DFT results

Al4NP2Bi (P-4m2) / DFT-PBEsol / formation energy: -0.33 eV/atom
ordered CdS0.6Te0.4 (C2) / DFT-r2SCAN / formation energy: -0.70 eV/atom